{"compound": "ordered Ga0.625Al0.375Te0.125Se0.875", "space_group": "P3m1, No. 156", "system": "-2.25% biaxial strain parallel to (0001)", "method": "PET-OMat-S+D3(BJ) (machine-learned potential)", "volume [Å³ per atom]": 24}